Computed values

| formula | symmetry | case | method | result | observed |
|---|---|---|---|---|---|
| rhombohedral Co2La | R3m | - | DFT-r2SCAN | volumetric mass density 8.48 g/cc; atomisation energy per atom 4.39 eV per atom; density of states at the Fermi level 0.58 per eV per atom | - |
| ZnMoTeO6 | P21212 | - | DFT-r2SCAN | volumetric mass density 5.37 g/cc; energy above the convex hull of competing phases 4 meV atom⁻¹; atomisation energy per atom 4.59 eV per atom | density = 5.412 g/cm³ (orthorhombic, from X-ray cell) |
| monoclinic RbTe5Y3 | P2_1/m | no spin | r2SCAN+rVV10 | volumetric mass density 4.87 g/cc; atomisation energy per atom 4.57 eV per atom | - |
| hexagonal CoHf6Sb2 | P-62m | - | DFT-r2SCAN | volumetric mass density 12.42 g/cc; energy above the convex hull of competing phases -57 meV atom⁻¹; atomisation energy per atom 5.84 eV per atom; density of states at the Fermi level 0.54 per eV per atom | - |
| CuFe2O4 | R3m | - | DFT-r2SCAN | volumetric mass density 5.43 g/cc; energy above the convex hull of competing phases 77 meV atom⁻¹; atomisation energy per atom 4.86 eV per atom; density of states at the Fermi level 0.08 per eV per atom | CuFe2O4 (spinel): density = 5.42 g/cm³ (293 K) |
| orthorhombic IOTi | Pmmn | - | DFT-r2SCAN | volumetric mass density 4.75 g/cc; energy above the convex hull of competing phases 69 meV atom⁻¹; atomisation energy per atom 5.05 eV per atom | - |
| orthorhombic GeRh2 | Pnma | - | DFT-r2SCAN | volumetric mass density 11.08 g/cc; energy above the convex hull of competing phases -38 meV atom⁻¹; atomisation energy per atom 5.39 eV per atom; density of states at the Fermi level 0.79 per eV per atom | density = 11.2 g/cm³ (PbCl2 type, X-ray) |
| chalcopyrite AgAlSe2 | - | - | DFT-PBE | volumetric mass density 4.81 g/cc; energy above the convex hull of competing phases -45 meV atom⁻¹; atomisation energy per atom 3.42 eV per atom | density = 5.07 g/cm³ (chalcopyrite, X-ray) |
| tetragonal Mg4N5Re | I4 | - | DFT-r2SCAN | volumetric mass density 5.74 g/cc; energy above the convex hull of competing phases 36 meV atom⁻¹; atomisation energy per atom 4.61 eV per atom | - |
| hexagonal Au2LaSi2Sr | P-6m2 | no spin | DFT-r2SCAN | volumetric mass density 7.81 g/cc; atomisation energy per atom 4.48 eV per atom; density of states at the Fermi level 0.41 per eV per atom | - |
| tetragonal IrO4Rb2 | I4/mmm | - | DFT-r2SCAN | volumetric mass density 6.44 g/cc; atomisation energy per atom 4.03 eV per atom; density of states at the Fermi level 0.35 per eV per atom | - |
| Ca2HgSn | Fm-3m | - | DFT-r2SCAN | volumetric mass density 5.94 g/cc; energy above the convex hull of competing phases -42 meV atom⁻¹; atomisation energy per atom 2.70 eV per atom | - |